First-principles data

At the r2SCAN+rVV10 level, the band of the umbrella of CH3 bonded to N (6 modes per cell) at the reacting site after the step Ge-O-H* + Hf(NMe2)4 → Ge-O-Hf(NMe2)3* + HNMe2 (earlier: GeCl4 binds at O-H and loses Cl as HCl, then H2O replaces the grafted group's Cl with OH, releasing HCl (three times)) on α-cristobalite SiO2(101) with 4.9 single silanols per nm² (1.6 nm² cell) (remark: such values missed their lab check in r2SCAN+rVV10; the product may have lower forms) shows a lowest harmonic frequency in the band of 1420 1/cm and a ν̃_harm of the band's highest-wavenumber component of 1460 1/cm.